Calculated properties

At the LAK level, a 2D sheet of CdCl2-type CoCl2 (2-layer-thick film) shows an ionization energy of 7.02 eV.